At the harmonic transition-state theory on RPBE//rev-vdW-DF2 level, the AlH(CH3)2Cl + ScCl2 → AlH(CH3)Cl + Sc(CH3)Cl2 reaction with all species adsorbed on Al/Sc-terminated Al3Sc(111) (remark: the saddle is only one stage's, and another may be higher; the barrier may be too low, as DFT didn't follow the whole path; DFT didn't follow the whole path) shows a log₁₀(k1/s⁻¹), forward step, per site with θ = 1 for each adsorbed reactant, T = 200 °C of 5.1, a log₁₀(k1/s⁻¹), forward step, per site with θ = 1 for each adsorbed reactant, T = 300 °C of 6.2, a log₁₀(k1/s⁻¹), forward step, per site with θ = 1 for each adsorbed reactant, T = 400 °C of 7.0 and a log10(k_rev/s⁻¹) at 300 °C, per site at unit coverages of 6.5.

At the PBE0-D3(BJ)//ωB97X-D3(BJ) level, the dissociation of MoH(CO)4 into Mo(CO)4 and H in the gas phase (remark: not checked against measurements) shows a ΔE_diss(0 K) of 1.64 eV.

At the HSE06-D3(BJ)//r²SCAN+rVV10 level, the reaction O-H* + MoO2Cl2 → O-MoO2Cl* + HCl at a full inhibitor layer of butylphosphonic acid (bound by BuPO3H2 + OH* → PC4H10O3* + H2O; 3.3 per nm²), less one molecule per cell, on a-HfO2 with an OH site density of 6.7 sites/nm² (1.19 nm² cell) (remark: not checked against measurements; one patch of a glass that a learned potential made) shows a ΔE‡ relative to the separated reactants of -0.32 eV, an Ea from the adsorbed state of 0.94 eV, a ΔETS, inhibited minus uninhibited surface, each at its best site of 0.83 eV, a reaction energy with the products still adsorbed, referenced to the separated reactants of -0.66 eV and a ΔE_rxn (separated reactants → separated products) of -0.63 eV.

According to PBEsol on HSE06 geometries, O-site C in magnesium monoxide (MgO) (charge +2, spin 1, about C2v symmetry, nucleus: O with 6 Mg at 2.09 to 2.16 Å, 2.78 Å from the atom with the most spin, mean of 4 alike) (remark: this charge is never the stable one) has a ¹⁷O A_iso of -1.81 MHz, an anisotropic ¹⁷O hyperfine coupling constant b (A∥ = a + 2b) of -2.67 MHz and a site spin magnetisation (Voronoi-cell integration) of 0.032 electrons.

At the rev-vdW-DF2 on r²SCAN+rVV10 geometries level, the reaction Se-Se + HF → Se-F + H-Se of one molecule with one Se-Se bond in non-crystalline GeSe2 (at one 2.41 Å bond picked for a low transition state and for a low product, with the attacked Se bonded to 1 Ge and 1 Se, and the leaving Se to 1 Ge and 1 Se at an angle of 86° to the bond) (remark: not checked against measurements; a learned potential made the glass) shows an energy of the unreacted molecule adjacent to the bond vs. the isolated molecule and guest-free glass of -0.51 eV.

According to r²SCAN ΔSCF on r²SCAN+rVV10 geometries, a surface Ni atom (bonded to 6 Al and 3 Ni, and to N of the adsorbate; 0.1 Å below the adsorbate-free surface's top heavy atom; one of 2 alike) beside intact adsorbed NO on clean NiAl(110) (coverage 1.08 per nm²) (remark: its lab check passed, but had no case like this) has a Ni 2p3/2 core-level binding energy (CLBE, Fermi-level reference, aligned to one measured peak) of 852.73 eV, a Ni 2p3/2 CLS relative to the substrate component of -0.14 eV, an initial-state part of BE(Ni 2p3/2) − BE(substrate Ni 2p3/2) of -0.01 eV and a final-state (screening) contribution to the Ni 2p3/2 binding energy shift from the substrate line of -0.13 eV.

At the RPBE//r²SCAN+rVV10 level, the etch step (*Ge)2(*GeH)GeH + H2O(g) → (*Ge)2(*GeH)Ge(OH) + H2(g) (H2O replacing H) on Ge(100)-(2×1), with one H on each dimer atom (1.28 nm² cell) (remark: r2SCAN+rVV10 missed its lab check on barriers) shows an energy barrier from the adsorbed reactants to the transition state of 1.77 eV, a saddle-point energy relative to the separated-reactant asymptote of 1.85 eV, a ΔE‡_rev (adsorbed products → TS) of 1.72 eV and a largest forward energy span between any two states of the reaction profile, including desorption of 1.85 eV.

According to PBEsol + transition-state theory with r²SCAN vibrations, a Ni vacancy in Ni5Al3 (space group No. 65) (with the a axis shorter than b) (remark: the same calculation in r2SCAN missed its lab check on diffusion in compounds) has a base-10 logarithm of the b-axis defect diffusivity in cm²/s at 300 °C of -14.0.

According to r²SCAN with semicore states, a Zn atom (bonded to 4 O at 1.96 to 2.04 Å) in indium zinc oxide (amorphous, 1 In per 3 Zn) (defect-free, quenched sample 3) (remark: such values missed their lab check; a learned potential made the glass) has a ⁶⁷Zn quadrupole coupling constant (C_Q) of 16.8 MHz.

At the DLPNO-CCSD(T)/CBS//B3LYP-D4 plus ωB97M-V/SMD solvation level, the aqueous oxidation of the Si-B bond of SiH2(OH)-BH3⁻ (a cluster model of boron-doped silicon) by H2O2 (3 further explicit waters, etchant at 1 mol/L, one-step oxidation) (remark: this method missed its lab check) shows a free energy of the pre-reaction complex with respect to the isolated reactants at 25 °C of 25.6 kJ mol⁻¹, a Gibbs energy of the transition state relative to the separated reactants (Si-O forms, B-O forms, Si-B breaks, O-O breaks and H transfer, 25 °C) of 124.1 kJ/mol and a Gibbs free energy of the product complex relative to the separated reactants at 25 °C of -472.9 kJ mol⁻¹.

At the r²SCAN+rVV10//rev-vdW-DF2 level, solid Zr(C4H9Se)2(C5H5)2 (C4H9Se has SMILES CC(C)(C)[Se-]) (molecular crystal, space group P41212, 4 formula units per primitive cell) (remark: the same calculation in rev-vdW-DF2 missed its lab check on differences between like compounds; melting and decomposition are ignored) shows a log10 of the 25 °C saturation vapor pressure in Pa of -6.7, a log10 of the 150 °C saturation vapor pressure in Pa of 0.4, a log10 of the 200 °C saturation vapor pressure in Pa of 2.2, a log10 of the 250 °C saturation vapor pressure in Pa of 3.6 and a temperature for a sublimation pressure of 1 Torr of 470 K.

According to r²SCAN-D4//ωB97X-D3(BJ), gaseous ZnMe2(thf) (name: dimethyl(tetrahydrofuran)zinc) (remark: not checked against measurements) has a vertical ionisation energy (VIE) of 8.45 eV and an adiabatic IP of 7.41 eV.

At the r²SCAN+rVV10 level, Os grown pseudomorphically on Rh(110) (remark: this method missed its lab check on wetting; the slab's magnetism may be an artefact) shows a formation energy per atom of monolayer 1 relative to the unstrained bulk metal (negative = wetting) of 0.85 eV, a formation energy per atom of monolayer 2 relative to the unstrained bulk metal of -0.03 eV, a formation energy per atom of monolayer 3 relative to the unstrained bulk metal of 0.27 eV, a Δγ = (EML/sub − E_sub − N E_bulk)/A of 1.34 J m⁻², a binding energy per atom of the first monolayer relative to free atoms (positive = bound) of 7.71 eV and an overlayer-to-subsurface energy difference per atom, E_sub − E_surf, for the first ML capped by one substrate layer of -0.71 eV.

At the PBE0-D3(BJ)//ωB97X-D3(BJ) level, gas-phase ion-pair production with cation rearrangement (e⁻ + MoH2Cl → MoH2⁺ + Cl⁻ + e⁻) (remark: not checked against measurements) shows a 0 K thermochemical limit for the reaction of 7.51 eV.

At the PBEsol ΔSCF on r²SCAN+rVV10 geometries level, a surface N atom (bonded to 3 Ga, and to C of the adsorbate; 0.1 Å above the adsorbate-free surface's top heavy atom) beside reacted InMe3 (split into CH3In (on Ga and N), CH3 (on N) and CH3 (on Ga)) on clean GaN(10-10) (coverage 1.01 per nm²) (remark: its lab check passed, but had no case like this; other products may be lower) shows a N 1s core-electron binding energy (CEBE) from the adsorbate-free substrate's vacuum level on a scale anchored to one measured line of 403.02 eV and a N 1s CLS relative to the substrate component of 0.94 eV.

According to HSE06 ΔSCF on r²SCAN geometries, an O atom (neighbours Ga at 1.84 Å (which has 4 O), In at 2.08 Å (5 O), In at 2.18 Å (5 O)) in low-density a-InGaZnO4 (ρ = 5.24 g/cm³) (defect-free, quenched sample 6) (remark: not checked against measurements; a learned potential made the glass) has an O 1s BE shift vs. mean O BE of the defect-free film of 0.42 eV.

At the LAK + Landauer transport level, F at the asymmetric 52.2° grain boundary (3 -4 0)/(2 -11 10) (Σ75) in fcc Cu (lowest arrangement found, 2.09 solute atoms per nm²) (remark: the same calculation in r2SCAN missed its lab check on pure metals' clean boundaries; includes any change in the boundary's own structure) shows a ΔγGB (specific resistance change from the clean GB) of 0.141 fΩ m².

At the RPBE ΔSCF on r²SCAN+rVV10 geometries level, a surface Ru atom (bonded to 6 Al and 4 Ru, and to Al of the adsorbate; level with the adsorbate-free surface's top heavy atom) beside reacted AlMe2Cl (split into C2H6Al (on Ru) and Cl (on Al and Ru)) on clean RuAl(110) (coverage 1.00 per nm²) (remark: its lab check passed, but had no case like this; other products may be lower) shows a Ru 3d5/2 CLS relative to the substrate component of -0.03 eV.

According to DFT (r2SCAN), the recoil ejection of F from the surface of fluorinated α-Al2O3(1-102), with 8.2 terminal F and 8.2 bridging F per nm² (kick along the outward normal to the F atom, which has 1 F-Al bond to the surface and lies 0.01 Å below the highest atom, 1.22 nm² cell at 0 K) has a bond length d_F–Al to the substrate before the impulse of 1.63 angstrom, a Bader effective charge of the struck fluorine atom before momentum transfer of -0.81 e and an average net atomic charge (Bader) per Al atom bonded to it before the recoil is applied of 2.52 e.

According to RPBE, a lone Ru adatom at a B step of Ru(0001) whose edge carries In in every third site, the step having a triangular microfacet (remark: the adatom is metastable, as it's lower once it enters or rearranges the surface; functionals disagree on its spin; the added element's arrangement is assumed) has an adatom energy at the step bottom relative to the terrace of -0.411 eV.

At the DFT (r2SCAN) level, a near-interface oxygen vacancy at the Al2O3/In0.5Ga0.5As(001) interface with cation termination (1.0 Å into the amorphous Al2O3 from interface 1, the upper cation-terminated (001) face of In0.5Ga0.5As against Al2O3, total charge +1, reaction: H in the O vacancy → the vacancy + H on a nearby anion) (remark: one path at one site in one model; only H's modes are counted; not checked against measurements) shows a ZPE correction to the forward barrier (H) of -0.074 eV, a ΔE_ZPE‡ (forward, D) of -0.052 eV, a ΔZPE of the reverse barrier with hydrogen of -0.139 eV, a change in reverse barrier height due to zero-point energy, D case of -0.099 eV, a change in reaction energy due to zero-point energy, for hydrogen of 0.065 eV and a ΔZPE of reaction for D of 0.046 eV.

At the transition-state theory on rev-vdW-DF2//r²SCAN+rVV10 level, the reaction O-H* + HfCp(OMe)3 → O-Hf(OMe)3* + CpH (HfCp(OMe)3 = (cyclopentadienyl)trimethoxohafnium) on amorphous Ta2O5 with 4.7 OH per nm² (1.27 nm² cell, gas at 10 Pa) (remark: this method missed its lab check on sticking probabilities; includes a rearrangement of the surface; one patch of a glass that a learned potential made; the slab has a lower form; with estimated vibrations) shows a common logarithm of the forward reaction rate coefficient (per second, from the adsorbed state) at 250 °C of 6.7.

At the B2GP-PLYP-D3(BJ)//ωB97X-D3(BJ) level, gaseous V(SH)4⁻ (triplet, anion of: tetrakis(sulfanyl)vanadium) (remark: the singlet is spin-contaminated, so the true gap is probably about twice this) shows a singlet–triplet electronic energy gap (ES − ET) of 0.57 eV.

At the optB88-vdW//PBE0-D3(BJ) level, the gas-phase reaction TiCl4 → TiCl3 + Cl shows a ΔrH(298 K) of 411.8 kJ mol⁻¹.

At the DFT (LDA) level, vacancy-compensated Ca-doped Pca2₁ ZrO2, Ca on 3.12% of cation sites and vacancies on 1.56% of O sites (stress-free, one quasi-random Zr31CaO63 cell) shows a tr(ε^S)/3 (static, relative) of 24.7, a clamped static relative permittivity along a (long axis) of 21.1, a low-frequency dielectric constant along [010], clamped cell of 26.1 and a static relative permittivity εr along the polar c-axis at constant strain of 26.9.

At the transition-state theory on optB88-vdW//r²SCAN+rVV10 level, HfCl4 adsorbed on a full inhibitor layer of (dimethylamino)trimethylsilane (bound by SiMe3(NMe2) + H* → SiC3H9* + C2H7N; 2.5 per nm²) on amorphous Si2N2O with 1.7 NH2, 3.4 OH and 3.4 NH per nm² (1.18 nm² cell) (remark: not checked against measurements; one patch of a glass that a learned potential made; the slab has a lower form; with estimated vibrations) shows a log10 k_des (k_des in s⁻¹) for desorption of the intact molecule at 150 °C of 12.4.

According to r²SCAN+rVV10, the reaction O-WF5* + NH3 → O-WF4(NH2)* + HF (co-reactant's ligand exchange; following O-H* + WF6 → O-WF5* + HF; the grafted W is bonded to one O of the surface) on α-cristobalite SiO2(101) with 4.9 single silanols per nm² (1.63 nm² cell) (remark: not checked against measurements; other bonds change too) has a ΔE_rxn from the separated reactants to the separated products of 0.52 eV.

According to HSE06 on r²SCAN geometries, an O atom (bonded to 1 In and 2 Ga; 2.47 Å from the defect) at an O vacancy (charge +2; the missing O was bonded to 1 In and 2 Ga; nearest metals Ga at 1.7 Å, Ga at 1.8 Å, In at 2.1 Å, Ga at 3.0 Å and Ga at 3.2 Å) in indium gallium oxide (amorphous, 1 In per 1 Ga) (remark: such values missed their lab check; a learned potential made the glass) has an oxygen-17 quadrupolar coupling C_Q of 5.26 MHz.

At the DFT (r2SCAN) level, silicon-doped HfO2 in the polar Pca2_1 phase, Si on 6.25% of cation sites ((111) film at -1% biaxial strain, one quasi-random Hf30Si2O64 cell, single domain, axis 1 the long one and 3 along the polarization as counted from fluorite) (remark: not checked against measurements; the polar phase is strongly distorted) shows an e33 piezoelectric coefficient of -1.71 C m⁻², an e31 piezoelectric coefficient of -2.23 C m⁻², an e32 piezoelectric coefficient of -1.32 C m⁻², an e15 piezoelectric coefficient of -0.47 C m⁻² and an e24 piezoelectric coefficient of 0.86 C m⁻².

According to ωB97M(2)//PBE0-D3(BJ), the gas-phase reaction Mo(OiPr)5 → MoH(OiPr)4 + Me2CO (remark: not checked against measurements; the saddle lies below the separated products) has a ΔH‡ (298 K), one step of 154.5 kJ mol⁻¹.

At the r²SCAN+rVV10//rev-vdW-DF2 level, the surface reaction Co(CH2CHCH2)(CO)2_ads → Co(CO)2_ads + CH2CHCH2_ads at the Al/Co-terminated (110) surface of CoAl (remark: this method puts whole depositions too far uphill; the energy of spin polarization is rev-vdW-DF2's; the slab's lower magnetic state isn't used) shows a reaction energy with each species adsorbed separately of -0.08 eV.

According to PBEsol ΔSCF on r²SCAN+rVV10 geometries, a surface N atom (bonded to H and 3 Al; level with the adsorbate-free surface's top heavy atom) beside reacted EtOH (split into C2H5O (on Al) and H (on N)) on clean AlN(10-10) (coverage 1.08 per nm²) (remark: its lab check passed, but had no case like this; other products may be lower) has a N 1s core-electron binding energy (CEBE) from the adsorbate-free substrate's vacuum level on a scale anchored to one measured line of 402.34 eV and a N 1s CLS relative to the substrate component of 0.98 eV.